Computed values

Mg5HgS4Se2 [P3m1]
functional: HSE
E_f: -1.29 eV atom⁻¹

double perovskite barium zinc tungstate
functional: HSE
calculated energy band gap: 4.55 eV